Task: estimate the r2SCAN+rVV10 on rev-vdW-DF2 geometries result for an ordered monolayer of the thiol C12H10S (R-SH → RS* + ½ H2, R = biphenyl-4-yl) on clean Ru(0001) (remark: not checked against measurements; a small difference, which magnifies errors).
Answer: reaction energy per added molecule (on going from 3.17 to 3.97 per nm², negative if favourable) -3.2 eV and reaction energy per added molecule (on going from 3.97 to 4.54 per nm², negative if favourable) -2.2 eV

Task: estimate the rev-vdW-DF2//r2SCAN+rVV10 result for an inhibitor layer of 1,2-ethanedithiol (bound by ethanedithiol + NH2* → C2H5S2* + NH3) on a-Si₃N₄ with 4.3 NH₂/nm² and 4.3 NH/nm² (1.16 nm² cell) (remark: r2SCAN+rVV10 missed its lab check on layers' densities and losses; one patch of a glass that a learned potential made; the slab has a lower form; this layer may not form).
Answer: reaction energy per added molecule (from 0 to 0.9 per nm²) -0.49 eV, reaction energy per added molecule (from 0.9 to 1.7 per nm²) -0.36 eV, reaction energy per added molecule (from 1.7 to 2.6 per nm²) -0.41 eV, reaction energy per added molecule (from 2.6 to 3.4 per nm²) -0.02 eV and reaction energy per added molecule (from 3.4 to 4.3 per nm²) 0.23 eV

Q: What does optB88-vdW on rev-vdW-DF2 geometries give for an ordered monolayer of the sulfonic acid C18H38O3S (R-SO3H → RSO3* + H*, R = octadecyl, H* on a surface anion) on pristine m-HfO₂(001) (remark: not checked against measurements; a small difference, which magnifies errors; at one density or more, includes a rearrangement of the surface)?
A: The reaction energy per added molecule (on going from 2.53 to 3.79 per nm², negative if favourable) is -5.2 eV.

Q: What does r2SCAN+rVV10 on rev-vdW-DF2 geometries give for an ordered monolayer of the sulfonic acid C18H38O3S (R-SO3H → RSO3* + ½ H2, R = octadecyl) on clean Cu(100) (remark: not checked against measurements; a small difference, which magnifies errors)?
A: The reaction energy per added molecule (on going from 3.94 to 4.51 per nm², negative if favourable) is -3.6 eV and the reaction energy per added molecule (on going from 4.51 to 5.26 per nm², negative if favourable) is -2.9 eV.

Task: estimate the BEEF-vdW on rev-vdW-DF2 geometries result for an ordered monolayer of the thiol C6H5F9S (R-SH → RS* + ½ H2, R = 1H,1H,2H,2H-perfluorohexyl) on clean W(110) (remark: not checked against measurements; a small difference, which magnifies errors).
Answer: reaction energy per added molecule (on going from 2.36 to 2.83 per nm², negative if favourable) -2.7 eV and reaction energy per added molecule (on going from 2.83 to 3.54 per nm², negative if favourable) -2.0 eV

Q: What does rev-vdW-DF2//r2SCAN+rVV10 give for an inhibitor layer of pyrrole (bound by pyrrole → C4H4N* + ½ H2) on bare TiN(100) (1.78 nm² cell) (remark: r2SCAN+rVV10 missed its lab check on layers' densities and losses)?
A: The reaction energy per added molecule (from 3.9 to 4.5 per nm²) is 0.07 eV.

Task: estimate the optB88-vdW//r2SCAN+rVV10 result for an inhibitor layer of acetylacetone (enol) (bound by Hacac → C5H7O2* + ½ H2) on clean Mo(110) (1.54 nm² cell) (remark: r2SCAN+rVV10 missed its lab check on layers' densities and losses; this form may be reached only by further steps).
Answer: reaction energy per added molecule (from 0 to 0.7 per nm²) -2.99 eV, reaction energy per added molecule (from 0.7 to 1.3 per nm²) -3.02 eV, reaction energy per added molecule (from 1.3 to 2 per nm²) -3.00 eV, reaction energy per added molecule (from 2 to 2.6 per nm²) -2.42 eV, reaction energy per added molecule (from 2.6 to 3.3 per nm²) -1.34 eV and reaction energy per added molecule (from 3.3 to 3.9 per nm²) -0.17 eV

Q: What does ωB97M-V//r2SCAN+rVV10 give for an inhibitor layer of 1-octanethiol (bound by OctSH + OH* → C8H17S* + H2O) on amorphous Al₂O₃ with 7.2 OH/nm² (1.11 nm² cell) (remark: r2SCAN+rVV10 missed its lab check on layers' densities and losses; one patch of a glass that a learned potential made; the full layer is unfavourable at 200 °C and 100 Pa; the slab has a lower form)?
A: The reaction energy per added molecule (from 3.6 to 4.5 per nm²) is 0.13 eV and the reaction energy per added molecule (from 4.5 to 5.4 per nm²) is 0.27 eV.

Q: What does RPBE//r2SCAN+rVV10 give for an inhibitor layer of butylphosphonic acid (bound by BuPO3H2 → PC4H10O3* + ½ H2) on bare Co(0001) (1.47 nm² cell) (remark: r2SCAN+rVV10 missed its lab check on layers' densities and losses)?
A: The reaction energy per added molecule (from 4.1 to 4.8 per nm²) is 0.39 eV, the reaction energy per added molecule (from 4.8 to 5.4 per nm²) is 2.06 eV and the reaction energy per added molecule (from 5.4 to 6.1 per nm²) is 5.95 eV.

Task: estimate the optB88-vdW on rev-vdW-DF2 geometries result for an ordered monolayer of the silanetriol C11H27NO3Si (O-H* + R-Si(OH)3 → O-Si(OH)2R* + H2O, R = 11-aminoundecyl) on SiO₂(101) (α-cristobalite, 4.9 single Si-OH/nm²) (remark: not checked against measurements; the silanes aren't cross-linked; a small difference, which magnifies errors).
Answer: reaction energy per added molecule (on going from 2.45 to 4.90 per nm², negative if favourable) -2.0 eV

Q: What does optB88-vdW on rev-vdW-DF2 geometries give for an ordered monolayer of the carboxylic acid C13H10O2 (R-COOH → RCOO* + H*, R = biphenyl-4-yl, H* on a surface anion) on adsorbate-free anatase TiO₂(101) (remark: not checked against measurements; a small difference, which magnifies errors; at one density or more, protons moved, so the layer isn't quite the equation's product)?
A: The reaction energy per added molecule (on going from 2.58 to 3.45 per nm², negative if favourable) is -2.5 eV and the reaction energy per added molecule (on going from 3.45 to 5.17 per nm², negative if favourable) is -1.0 eV.

Task: estimate the optB88-vdW//r2SCAN+rVV10 result for an inhibitor layer of bis(dimethylamino)dimethylsilane (bound by SiMe2(NMe2)2 + H* → SiC4H12N* + C2H7N) on Cu₂O(100) with a bridging OH density of 5.6 nm⁻², as a model of the native oxide on Cu (1.43 nm² cell) (remark: r2SCAN+rVV10 missed its lab check on layers' densities and losses).
Answer: reaction energy per added molecule (from 0 to 0.7 per nm²) -1.22 eV, reaction energy per added molecule (from 0.7 to 1.4 per nm²) -1.38 eV and reaction energy per added molecule (from 1.4 to 2.1 per nm²) -0.69 eV